{"compound": "α-quartz SiO2", "space_group": "#154", "system": "defect pair of a substitutional N impurity at the O site and a substitutional P impurity at the Si site, charge -1, spin 1/2, about C1 symmetry, nucleus: O with 1 Si at 1.60 Å and 1 P at 1.79 Å, 1.79 Å from the atom with the most spin", "method": "r²SCAN on HSE06 geometries", "remark": "this charge is never the stable one; in a test radical the isotropic part was over 25% off the all-electron value", "Fermi contact hyperfine coupling a_iso of ¹⁷O [MHz]": -126, "¹⁷O axial hyperfine parameter b with A∥ = a + 2b [MHz]": -32.3}
{"compound": "monoclinic HfO2", "space_group": "#14", "system": "interstitial Ta atom, charge +2, spin 1/2, about C1 symmetry, nucleus: O with 4 Hf at 2.13 to 2.25 Å, 3.37 Å from the atom with the most spin", "method": "hybrid DFT (HSE06)", "Fermi contact hyperfine coupling a_iso of ¹⁷O [MHz]": -10.8, "¹⁷O axial hyperfine parameter b with A∥ = a + 2b [MHz]": -2.53, "¹⁷O quadrupolar coupling constant C_Q [MHz]": -0.93, "EFG asymmetry (V_xx − V_yy)/V_zz": 0.12, "site spin magnetisation (Voronoi-cell integration) [electrons]": 0.035, "local s-channel spin population (PAW-sphere projection) [electrons]": 0.001}